SevenNet-l3i5 (machine-learned potential) run on CePt2Si2 (P4/nmm, tetragonal) finished: enthalpy of formation = -1.1 eV per atom
r²SCAN run on Ga2Al2GeO8 (C2/m, monoclinic) finished: enthalpy of formation = -2.5 eV per atom